DFT results

| Formula | Symmetry | Case | Theory | Remark | Result |
|---|---|---|---|---|---|
| SnGe5 | P2_1/m, no. 11 | +0.5% isotropic strain within the (001) plane | GFN1-xTB (tight binding) | - | elastic strain energy 0.465 meV/atom; direction-averaged in-plane stress σip (positive for tension) 0.556 GPa |
| PtPdRh6 | Cmmm, no. 65 | - | GGA-PBEsol | without LO-TO splitting | ω_max(Γ) 249 cm^-1 |
| Sn2CdS3 | Cmmm, no. 65 | - | LDA | - | D(E) averaged from about 0.4 eV below to about 0.4 eV above EF 0.144 states/eV per atom |
| Mg3Hg4Se7 | R3m | - | r²SCAN+SOC | doubtful: it includes the strain energy of another functional's geometry | ΔEf -0.78 eV/atom |